gaseous Te(NMe2)2⁻ (doublet, anion of: bis(dimethylamido)tellurium) was studied in ωB97X-D3(BJ), where its centre-to-ligand Te–N distance equals 2.206 Å and its θ_N-Te-N equals 155 degrees.
gaseous Te(NH2)2 (name: diamidotellurium) was studied in ωB97X-D3(BJ), where its centre-to-ligand Te–N distance equals 1.999 Å and its θ_N-Te-N equals 106 degrees.